Simulation summary

Task: estimate the PBE+D3(BJ) result for a 2D slab of Ge2CO2 [I-4m2] (4L).
Answer: VBM depth below vacuum 7.6 eV